First-principles data

According to r2SCAN, CuAlSn2 (P21) has a calculated density of 5.63 g/cm3, an energy above the lowest-energy combination of other phases of 74 meV atom⁻¹, an atomization energy per atom of 3.55 eV per atom and a DOS(E_F) of 0.15 per eV per atom.